At the hybrid DFT (HSE06) level, O interstitial in amorphous InGaZnO4 (at a site where it rests at charge 0 as a peroxide ion, with O bonded to Ga at 1.96 Å, Zn at 2.07 Å, In at 2.38 Å, and O bonded to Ga at 2.05 Å, Ga at 2.12 Å, In at 2.38 Å, Fermi level at the conduction band minimum, against ½O2) (remark: a learned potential made the glass; not checked against measurements, and a related check on crystals missed; a single hole may be bound too weakly; one site in one model; includes a lasting rearrangement of the glass) shows an E_f (q = -1) of 0.12 eV.

According to optB88-vdW//rev-vdW-DF2, HCO on Cp-precovered Mo(110) (2.3 Cp/nm²) (simulation cell of 1.75 nm² in the surface plane) (remark: the same calculation in rev-vdW-DF2 missed its lab check on clean surfaces) has a formation energy relative to CH4(g), H2O(g) and H2(g) of 0.24 eV.

At the optB88-vdW//rev-vdW-DF2 level, Ru(10-11) slab with adsorbed cyclo[C(C(CH2)(CH3))CHCHC(CH3)(O)CHCH] (remark: the same calculation in rev-vdW-DF2 missed its lab check) shows a formation energy relative to CH4(g), H2O(g) and H2(g) of 6.56 eV.

At the rev-vdW-DF2 level, Rh(cyclo[CCHCHCHCH])(CO)2/Rh(111) (remark: this method missed its lab check; a ligand is bound by another atom than usual) shows a ΔEf [Rh(s), CH4(g), H2O(g), H2(g) reference] of 6.62 eV.

According to rev-vdW-DF2, adsorbed CHCH2CHC on Ir(211) (remark: this method missed its lab check) has a reaction energy of formation from gaseous CH4 and gaseous H2 of 3.10 eV.